{"compound": "the reaction cyclo[CH2CHCHCHCHCH]* → C6H6* + H* on Mo(321)", "method": "RPBE//rev-vdW-DF2", "remark": "not checked against measurements", "surface reaction energy ΔE, each adsorbate in its own cell [eV]": -0.58}
{"compound": "CCHCC* → CHC* + C2* on Ru(10-15)", "method": "optB88-vdW//rev-vdW-DF2", "remark": "not checked against measurements", "surface reaction energy ΔE, each adsorbate in its own cell [eV]": -0.95}